DFT results

| Crystal | System | Functional | Remark | Result |
|---|---|---|---|---|
| clean Cu(111) surface | tetrakis(ethylmethylamido)hafnium adsorbed, 1.48 nm² slab cell, gas phase at 10 Pa | transition-state theory on optB88-vdW//r²SCAN+rVV10 | not checked against measurements | log10 of the equilibrium fractional coverage by the intact molecule, ignoring reactions (250 °C) -3.6 |
| H-passivated Si(110) with a single H bonded to every outermost Si atom | (tert-butyl)phosphine adsorbed, 1.25 nm² slab cell, gas phase at 10 Pa | transition-state theory on optB88-vdW//r²SCAN+rVV10 | not checked against measurements | log10 of the equilibrium fractional coverage by the intact molecule, ignoring reactions (250 °C) -8.5 |
| bare Ru(0001) | (1,3-cyclohexadiene)(p-cymene)ruthenium adsorbed on a full inhibitor layer of bis(dimethylamino)dimethylsilane (bound by SiMe2(NMe2)2 → SiC6H17N2* + ½ H2; 1.9 per nm²), 1.57 nm² cell, gas at 10 Pa | transition-state theory on optB88-vdW//r²SCAN+rVV10 | not checked against measurements; with estimated vibrations | log10 of the equilibrium fractional coverage by the intact molecule, ignoring reactions (250 °C) -6.7 |
| amorphous Si$_{3}$N$_{4}$ with surface densities of 4.3 NH$_{2}$ and 4.3 NH per nm² | HfCl4 adsorbed on a full inhibitor layer of pivalic acid (bound by tBuCOOH + NH2* → C5H9O2* + NH3; 3.4 per nm²), less one molecule per cell,, 1.16 nm² slab cell, gas phase at 10 Pa | transition-state theory on rev-vdW-DF2//r²SCAN+rVV10 | not checked against measurements; one patch of a glass that a learned potential made; the slab has a lower form; with estimated vibrations | log10 of the equilibrium fractional coverage by the intact molecule, ignoring reactions (250 °C) -4.7 |
| low-cristobalite SiO$_{2}$(101) carrying 4.9 single (non-geminal) silanols per nm² | MoCl5 adsorbed, 1.63 nm² slab cell, gas phase at 10 Pa | transition-state theory on rev-vdW-DF2//r²SCAN+rVV10 | not checked against measurements; includes a surface proton's move | log10 of the equilibrium fractional coverage by the intact molecule, ignoring reactions (250 °C) -6.5 |
| clean TiN(100) | bis(ethylbenzene)molybdenum adsorbed on a full inhibitor layer of bis(dimethylamino)dimethylsilane (bound by SiMe2(NMe2)2 → SiC4H12N* + C2H6N*; 1.1 per nm²), 1.78 nm² slab cell, gas phase at 10 Pa | transition-state theory on rev-vdW-DF2//r²SCAN+rVV10 | not checked against measurements; a structure isn't fully relaxed; with estimated vibrations | log10 of the equilibrium fractional coverage by the intact molecule, ignoring reactions (250 °C) -9.1 |
| amorphous Ta$_{2}$O$_{5}$ film surface with an areal OH density of 4.7/nm² | tricarbonyl(trimethylenemethane)ruthenium adsorbed on a full inhibitor layer of ethanol (bound by EtOH + OH* → C2H5O* + H2O; 4.7 per nm²), 1.27 nm² slab cell, gas phase at 10 Pa | transition-state theory on HSE06-D3(BJ)//r²SCAN+rVV10 | not checked against measurements; one patch of a glass that a learned potential made; the slab has a lower form; with estimated vibrations | log10 of the equilibrium fractional coverage by the intact molecule, ignoring reactions (250 °C) -9.2 |
| amorphous TiO$_{2}$ film surface with an areal OH density of 4.1/nm² | MoO2Cl2 adsorbed on a full inhibitor layer of (dimethylamino)trimethylsilane (bound by SiMe3(NMe2) + H* → SiC3H9* + C2H7N; 3.4 per nm²), less one molecule per cell,, 1.46 nm² slab cell, gas phase at 10 Pa | transition-state theory on r²SCAN+rVV10 | not checked against measurements; one patch of a glass that a learned potential made; with estimated vibrations | log10 of the equilibrium fractional coverage by the intact molecule, ignoring reactions (400 °C) -8.2 |
| amorphous Al$_{2}$O$_{3}$ film surface with an areal OH density of 7.2/nm² | MoOCl4 adsorbed on a full inhibitor layer of acetylacetone (enol) (bound by Hacac + OH* → C5H7O2* + H2O; 3.6 per nm²), less one molecule per cell,, 1.11 nm² slab cell, gas phase at 10 Pa | transition-state theory on r²SCAN+rVV10 | not checked against measurements; a better pose may have been missed; one patch of a glass that a learned potential made; the slab has a lower form; with estimated vibrations | log10 of the equilibrium fractional coverage by the intact molecule, ignoring reactions (400 °C) -7.9 |
| amorphous HfO$_{2}$ film surface with an areal OH density of 6.7/nm² | GeH4 adsorbed, 1.19 nm² slab cell, gas phase at 10 Pa | transition-state theory on r²SCAN+rVV10 | not checked against measurements; one patch of a glass that a learned potential made | log10 of the equilibrium fractional coverage by the intact molecule, ignoring reactions (250 °C) -6.7 |
| bare W(110) | tricarbonyl(trimethylenemethane)ruthenium adsorbed on a full inhibitor layer of 3-hexyne (bound by hexyne → C6H9* + ½ H2; 3.4 per nm²), 1.48 nm² cell, gas at 10 Pa | transition-state theory on optB88-vdW//r²SCAN+rVV10 | not checked against measurements; with estimated vibrations | log10 of the equilibrium fractional coverage by the intact molecule, ignoring reactions (250 °C) -8.7 |
| bare Mo(110) | trimethoxy(phenyl)silane adsorbed, 1.12 nm² cell, gas at 10 Pa | transition-state theory on r²SCAN+rVV10 | crowded by its periodic images | log10 of the equilibrium fractional coverage by the intact molecule, ignoring reactions (250 °C) 0.0 |
| hydroxylated m-ZrO$_{2}$(-111) surface (4.5 bridging OH/nm²) | trimethoxy(propyl)silane adsorbed, 1.33 nm² slab cell, gas phase at 10 Pa | transition-state theory on ωB97M-V//r²SCAN+rVV10 | not checked against measurements; includes a rearrangement of the surface | log10 of the equilibrium fractional coverage by the intact molecule, ignoring reactions (250 °C) 0.0 |
| amorphous MoO$_{3}$, OH coverage 4.1 nm⁻² (native MoOx model) | tricarbonyl(trimethylenemethane)ruthenium adsorbed on a full inhibitor layer of (dimethylamino)trimethylsilane (bound by SiMe3(NMe2) + H* → SiC3H9* + C2H7N; 2.7 per nm²), less one molecule per cell,, 1.46 nm² slab cell, gas phase at 10 Pa | transition-state theory on r²SCAN+rVV10 | not checked against measurements; a structure isn't fully relaxed; one patch of a glass that a learned potential made; with estimated vibrations | log10 of the equilibrium fractional coverage by the intact molecule, ignoring reactions (250 °C) -5.8 |
| clean Pt(111) surface | dicarbonyl(cyclopentadienyl)(ethyl)ruthenium adsorbed, 1.07 nm² slab cell, gas phase at 10 Pa | transition-state theory on optB88-vdW//r²SCAN+rVV10 | not checked against measurements; its electronic state is in doubt | log10 of the equilibrium fractional coverage by the intact molecule, ignoring reactions (250 °C) 0.0 |
| clean C54-TiSi$_{2}$(001) surface | dicarbonyl(cyclopentadienyl)(ethyl)ruthenium adsorbed, 1.57 nm² slab cell, gas phase at 10 Pa | transition-state theory on optB88-vdW//r²SCAN+rVV10 | not checked against measurements; includes a rearrangement of the surface; the adsorbed molecule has a nearly broken bond; the slab has a lower form | log10 of the equilibrium fractional coverage by the intact molecule, ignoring reactions (250 °C) 0.0 |